* InGaZnO4 in the amorphous state, O atom (neighbours Ga at 1.86 Å (which has 4 O), Zn at 1.95 Å (4 O), In at 2.13 Å (6 O); 1.99 Å from the defect) at an O vacancy (charge +2; the missing O was bonded to 2 Ga and 1 Zn; nearest metals Ga at 2.1 Å, Zn at 2.2 Å, Ga at 2.6 Å, Zn at 3.0 Å and In at 3.2 Å): r2SCAN ΔSCF (remark: not checked against measurements; a learned potential made the glass; without the cell's charged background, about 0.2 eV higher per unit of positive charge) core-electron binding energy shift ΔCEBE of O 1s from the O mean in the defect-free film 0.28 eV